optB88-vdW//r²SCAN+rVV10 run on a-WO3 with 4.1 OH/nm² (W native oxide model), reaction HfCp(NMe2)3 → Hf(C5H5)(NMe2)2* + NMe2* (HfCp(NMe2)3 = (cyclopentadienyl)tris(dimethylamido)hafnium), surface cell area 1.46 nm² (remark: not checked against measurements; one patch of a glass that a learned potential made) finished: reaction energy before product desorption, relative to the separated reactants = -1.99 eV
HSE06 on r²SCAN geometries run on amorphous In-Ga-Zn oxide (In:Ga:Zn = 3:1:2), Zn atom (neighbours O at 1.97, 1.99, 2.08 and 2.18 Å; H at 1.78 Å; nearest metal Zn at 2.82 Å; 1.78 Å from the defect) at interstitial H (charge -1; as H on metal; nearest metals Zn at 1.8 Å, In at 1.8 Å, Ga at 2.3 Å, Zn at 2.6 Å and In at 3.5 Å) (remark: such values missed their lab check; a learned potential made the glass; usually not the lowest form at this charge; the sign means little, as η is near 1) finished: ⁶⁷Zn C_Q = 12.4 MHz, electric field gradient asymmetry parameter = 0.93